DFT results

Calculations on C15H18N2O2S [No. 2] with r2SCAN+rVV10 yield a distance to the convex hull of 153 meV atom⁻¹, an E_coh of 4.81 eV/atom and a theoretical density of 1.36 g/cm³.